DFT-PBEsol gives Mg2CdCaSe4 (space group Cm) a volume of 29 Å³/atom.

PET-OMat-S (machine-learned potential) gives KRbCd₂F₆ (space group Fm-3m) a shear modulus (Hill average) of 21.88 GPa, a Young's modulus (Hill average) of 57.95 GPa, an elastic constant C11 of 103.0 GPa, an elastic constant C12 of 30.96 GPa, an elastic constant C44 of 15.48 GPa and a Poisson's ratio (Hill average) of 0.324.

rVV10 gives Pd2TeSeS2 (space group P21) (at 4 GPa) a lattice constant a of 6.222 Å, a lattice constant b of 6.144 Å, a lattice constant c of 6.272 Å, a density of 6.697 g/cm³, a mean distance to the nearest neighbour of 2.421 Å and a shortest distance from S to its first shell of neighbours of 2.280 Å.

DFT (LDA) gives WNi (space group R-3m) a density of states within about 0.2 eV of the Fermi level of 1.050 states/eV per atom and a mean Fermi velocity of 4.432 10⁵ m/s.